VO2, (100) film, about 11 Å thick, with S for the outermost O by WC => DOS within ~0.2 eV of EF 0.443 states/eV per atom, spin polarisation near the Fermi level 84.95 %, max. atomic spin moment ms 1.263 μ_B
MnP-type ZrTe, (100) slab, 14.8 Å thick film by optB88-vdW => DOS within ~0.2 eV of EF 0.757 states/eV per atom
rhodium telluride Rh3Te2 (space group #63), (100) slab, 3.7 Å thick film by GGA-PBE => DOS within ~0.2 eV of EF 0.790 states/eV per atom
strontium palladium germanide SrPd2Ge2 (space group #139), (100) slab, 8.7 Å thick film by GGA-PBEsol => DOS within ~0.2 eV of EF 0.568 states/eV per atom
ordered Ga0.25Al0.75As (space group #164), (11-20) slab, 3.7 Å thick film by GGA-PBEsol => DOS within ~0.2 eV of EF 0.316 states/eV per atom
MnP-type PtSi by r2SCAN+rVV10 => DOS within ~0.2 eV of EF 0.211 states/eV per atom
L12 Au3Ag (space group #221) by r²SCAN => DOS within ~0.2 eV of EF 0.260 states/eV per atom, average vF 10.70 10⁵ m/s
platinum nickel germanide PtNiGe2 (space group #26) by GGA-PBE => DOS within ~0.2 eV of EF 0.302 states/eV per atom
WAlBi (space group I4mm), (100) surface, 3.5 Å film by WC => DOS within ~0.2 eV of EF 1.241 states/eV per atom
L10 FePd (space group #123), (110) slab, 3.8 Å thick film by BLYP => DOS within ~0.2 eV of EF 0.983 states/eV per atom, spin polarisation near the Fermi level -69.47 %, max. atomic spin moment ms 3.129 μ_B
NbN, (10-10) film, about 10 Å thick by GGA-PBEsol => DOS within ~0.2 eV of EF 0.523 states/eV per atom
hexagonal Ce2O3, (0001) slab, 5.9 Å thick film by r²SCAN => DOS within ~0.2 eV of EF 2.154 states/eV per atom, spin polarisation near the Fermi level 99.94 %, max. atomic spin moment ms 0.860 μ_B
manganese nickel silicide MnNi2Si, (110) thin film, thickness ≈ 8 Å, Fe substituted for the outermost Mn by r2SCAN+rVV10 => DOS within ~0.2 eV of EF 0.637 states/eV per atom, spin polarisation near the Fermi level -39.73 %, max. atomic spin moment ms 3.669 μ_B
Fe (space group #225), (111) slab, 7.9 Å thick film by GGA-PBEsol (remark: doubtful) => DOS within ~0.2 eV of EF 2.334 states/eV per atom
L12 ScPt3 (space group #221), (111) slab, 9.2 Å thick film by GGA-PBE => DOS within ~0.2 eV of EF 0.962 states/eV per atom
Si3C2Ge (space group I-4m2), (100) surface, 9.8 Å film by GGA-PBE => DOS within ~0.2 eV of EF 0.133 states/eV per atom